Sr₄SiSe₂ (I4̄2d) was studied in r²SCAN, where its formation energy from the elements equals -1.48 eV atom⁻¹.
Tl₂HgCdInTa₃O₁₄ (P1̄) was studied in r2SCAN+rVV10, where its formation energy from the elements equals -2.08 eV atom⁻¹.
TlSr₇Ag₈SiO₄(AsO₄)₇ (Cm) was studied in r2SCANh, where its formation energy from the elements equals -1.78 eV atom⁻¹.
Within r²SCAN, Cu₄Ga₃IrTe₈ (P4̄) is found to have a formation energy from the elements of -0.21 eV atom⁻¹.
Within HSE, Ca₃PbO₄ (I4/mmm) is found to have a formation energy from the elements of -2.41 eV atom⁻¹.
Within r2SCAN+rVV10, Ra2Ba2O(O2)3 (P4/nmm) is found to have a formation energy from the elements of -2.21 eV atom⁻¹.
Within r²SCAN, Li2CaMgAl2N4 (P1) is found to have a formation energy from the elements of -1.12 eV atom⁻¹.
Ba₁₁As₄Se₅ (P1) was studied in r²SCAN, where its formation energy from the elements equals -1.82 eV atom⁻¹.